## Fm-3m InTe(111) on Pm-3m ScAl3(111)
r2SCAN+rVV10 results
work of separation: 1.20 J/m^2
closest atomic contact across the interface: 2.78 Å
contact potential difference V_CPD: -0.21 eV